First-principles data

According to PET-OMat-S+D3(BJ) (machine-learned potential), MgSSeSr [R3m] has a formation energy of -1.77 eV per atom.